According to DFT-PBEsol, HfPdAgCd (F-43m) has a lowest optical phonon at the zone centre (negative if imaginary) of 103.4 cm⁻¹.
According to DFT (r2SCAN), Al1 Cs2 Sc1 Te4 (C2) ((001) in-plane biaxial strain of +3%, no out-of-plane cell relaxation) has a lowest optical phonon at the zone centre (negative if imaginary) of 17.37 cm⁻¹, a mean electronic relative permittivity of 4.076 and a long-wavelength refractive index (mean over directions) of 2.019.
At the DFT-PBEsol level, As2 Cu1 Ga3 Se2 (P$\bar{4}$m2) (under 4.5 GPa pressure) (remark: doubtful: differences from other cells or methods may come from unequal k-meshes, smearings or other settings) shows a lowest optical phonon at the zone centre (negative if imaginary) of 44.40 cm⁻¹.
At the DFT-PBEsol level, La2 Pd1 Rh1 (P4/mmm) shows a lowest optical phonon at the zone centre (negative if imaginary) of 44.77 cm⁻¹.
According to DFT (r2SCAN), S1 Sn6 Te5 (P$\bar{3}$m1) (under 1 GPa pressure) has a lowest optical phonon at the zone centre (negative if imaginary) of -61.04 cm⁻¹.
According to hybrid DFT (HSE06), Y2OSeF2 (R-3m) has a lowest optical phonon at the zone centre (negative if imaginary) of 69.46 cm⁻¹.
At the DFT-PBEsol level, Be1 Te4 Zn3 (P$\bar{4}$m2) ((100) in-plane biaxial strain of +2.4%, no out-of-plane cell relaxation) shows a lowest optical phonon at the zone centre (negative if imaginary) of 49.86 cm⁻¹, a mean electronic relative permittivity of 8.717 and a long-wavelength refractive index (mean over directions) of 2.952.
According to hybrid DFT (HSE06), Hf1 Mo1 Ni6 (P$\bar{6}$m2) has a lowest optical phonon at the zone centre (negative if imaginary) of 102.1 cm⁻¹.
At the DFT-PBEsol level, Li2RbPS4 (I-42m) shows a lowest optical phonon at the zone centre (negative if imaginary) of 65.37 cm⁻¹, a mean electronic relative permittivity of 4.217, a long-wavelength refractive index (mean over directions) of 2.054 and a birefringence (extraordinary less ordinary index) of 0.013.
At the EAM (force field) level, Ag1 Au5 (Cmmm) shows a lowest optical phonon at the zone centre (negative if imaginary) of 71.21 cm⁻¹.
At the hybrid DFT (HSE06) level, Br6 K1 Sr2 Tl1 (R3) shows a lowest optical phonon at the zone centre (negative if imaginary) of 36.47 cm⁻¹.
According to DFT (r2SCAN), Ba2 Br5 (Ibam) (ε$_{biax}$ = -0.75% in the (001) plane) has a lowest optical phonon at the zone centre (negative if imaginary) of 40.96 cm⁻¹.
According to PET-OMat-S (machine-learned potential), V2MoCr (F-43m) (+1.5% biaxial strain in the (001) plane) has a lowest optical phonon at the zone centre (negative if imaginary) of 221.0 cm⁻¹.
At the hybrid DFT (HSE06) level, Cd3HgS2Se2 (R3m) (+3% biaxial strain in the (10-10) plane) shows a lowest optical phonon at the zone centre (negative if imaginary) of 26.33 cm⁻¹.
According to DFT (r2SCAN), Al1 Au1 O8 Se2 (C2/m) has a lowest optical phonon at the zone centre (negative if imaginary) of -76.35 cm⁻¹, a mean electronic relative permittivity of 3.011 and a long-wavelength refractive index (mean over directions) of 1.735.
According to PET-OMAD-S (machine-learned potential), Ge1 Ni2 Sc2 (Immm) ((010) in-plane biaxial strain of +3%, no out-of-plane cell relaxation) has a lowest optical phonon at the zone centre (negative if imaginary) of 94.14 cm⁻¹.
At the hybrid DFT (HSE06) level, double perovskite Sr$_2$AlTaO$_6$ (Fm$\bar{3}$m) (-2.4% strain applied along the [001] axis) shows a lowest optical phonon at the zone centre (negative if imaginary) of -37.06 cm⁻¹.
At the DFT-PBEsol level, Ag2 Cl6 K1 Sb1 (R$\bar{3}$) shows a lowest optical phonon at the zone centre (negative if imaginary) of 29.62 cm⁻¹, a mean electronic relative permittivity of 3.472, a long-wavelength refractive index (mean over directions) of 1.863 and a birefringence (extraordinary less ordinary index) of -0.338.
At the DFT (r2SCAN) level, In1 S1 Se1 (P2$_1$/c) shows a lowest optical phonon at the zone centre (negative if imaginary) of 44.64 cm⁻¹, a mean lattice thermal conductivity at 300 K of 2.239 W/(m K) and a mean lattice thermal conductivity at 300 K with a single isotope of each element of 2.249 W/(m K).
According to DFT-PBEsol, In1 V3 (Pm$\bar{3}$n) has a lowest optical phonon at the zone centre (negative if imaginary) of 78.15 cm⁻¹.
According to DFT-PBEsol, Ag1 Bi1 Ca1 (F$\bar{4}$3m) has a lowest optical phonon at the zone centre (negative if imaginary) of 109.3 cm⁻¹.
At the DFT-PBEsol level, Al1 As3 Ga3 N1 (Pm) (ε$_{biax}$ = -0.5% in the (001) plane) shows a lowest optical phonon at the zone centre (negative if imaginary) of 45.85 cm⁻¹.
At the hybrid DFT (HSE06) level, B2 CoFe (Pm$\bar{3}$m) (ε$_{biax}$ = +1.2% in the (110) plane) shows a lowest optical phonon at the zone centre (negative if imaginary) of 257.6 cm⁻¹.
At the DFT-PBEsol level, TiWN (P31m) shows a lowest optical phonon at the zone centre (negative if imaginary) of 138.9 cm⁻¹, a resistivity from phonons at 300 K (in the basal plane) of 46.47 μΩ cm, a resistivity from phonons at 300 K (along c) of 24.32 μΩ cm, an electron-phonon coupling constant λ of 0.389 and an electrons' mean free path at 300 K of 4.740 nm.
According to SevenNet-l3i5 (machine-learned potential), Ca4 Se5 Zn1 (I$\bar{4}$m2) has a lowest optical phonon at the zone centre (negative if imaginary) of 30.71 cm⁻¹.
At the DFT-PBEsol level, Cr3 Mo1 Nb2 (R$\bar{3}$m) (ε$_{biax}$ = -1% in the (0001) plane) shows a lowest optical phonon at the zone centre (negative if imaginary) of 157.0 cm⁻¹.
According to DFT (r2SCAN), Ag2CdPbS4 (I-42m) has a lowest optical phonon at the zone centre (negative if imaginary) of 34.07 cm⁻¹.
At the DFT-PBEsol level, AuCd-type MoPt (shear strain of +1.2% between the [010] and [001] directions) shows a lowest optical phonon at the zone centre (negative if imaginary) of 96.91 cm⁻¹.
According to hybrid DFT (HSE06), Co2 P2 Ta1 (P$\bar{3}$m1) has a lowest optical phonon at the zone centre (negative if imaginary) of 157.2 cm⁻¹.
According to PET-OMat-S (machine-learned potential), MnPd2In (Fm-3m) (at 5 GPa) has a lowest optical phonon at the zone centre (negative if imaginary) of 117.3 cm⁻¹.
At the HSEsol level, Ru7Pd (Im-3m) shows a lowest optical phonon at the zone centre (negative if imaginary) of -322.3 cm⁻¹.
At the DFT-PBEsol level, Hg6S5Se (Pmm2) shows a lowest optical phonon at the zone centre (negative if imaginary) of 20.06 cm⁻¹, a mean lattice thermal conductivity at 300 K of 0.980 W/(m K) and a mean lattice thermal conductivity at 300 K with a single isotope of each element of 0.982 W/(m K).